Computed values

* orthorhombic Ag2 F5 In1 in Immm, orthorhombic: GGA-PBEsol electron effective mass m* 0.46 m0
* TaCo2Al in P4/mmm: PET-OMAD-S (machine-learned potential) (remark: without LO-TO splitting) top zone-centre optical mode 345 cm^-1
* trigonal Al1 Ga3 N2 P2 in P3m1, trigonal, under uniaxial strain of +1.5% in the [11$\bar{2}$0] direction: DFT-LDA calculated VBM–CBM gap 0.00 eV
* orthorhombic Mo1 P1 in Cmcm, orthorhombic: TM DOS near E$_{F}$ (about ±0.2 eV) 0.609 states/eV per atom, mean Fermi velocity ⟨v$_{F}$⟩ 5.144 10⁵ m/s